Computed values

Crystal; Space group; Case; Method; Remark; Result
Mo6NbTaTi; P312; +1.5% (0001) biaxial strain, out-of-plane dimension fixed; DFT-PBEsol; -; calculated band gap 0.00 eV
Mg3RuPd2Ge3; P-62m; -; HSE12s; -; calculated band gap 0.00 eV
AlBa2NbO6; Fm-3m; -; DFT-r2SCAN; doubtful: it includes the strain energy of another functional's geometry; formation energy from the elements -3.20 eV/atom
C2Nb2SiTa2; R3m; -; MS2; -; density of states N(E) averaged over approximately EF ± 0.2 eV 0.608 states/eV per atom
Ba2BiCu4Sn3; P-4m2; under biaxial strain of +2% in the (100) plane; HISS; -; calculated band gap 0.00 eV
AlNO8SiY4; P21/c; -; DFT-PBEsol; -; elastic-constant Debye temperature TD 533.9 K
AlBGaP3; Imm2; -; DSH; -; calculated minimum direct energy gap 1.659 eV
HgMg2S2Se; P3m1; -; DFT-r2SCAN; -; "stiffness matrix element C33 92.43 GPa; stiffness matrix element C44 15.26 GPa; νH 0.357; longitudinal wave velocity of the polycrystalline aggregate 4.254 km s⁻¹; isotropic aggregate VS 2.006 km s⁻¹; elastic-constant Debye temperature TD 230.3 K"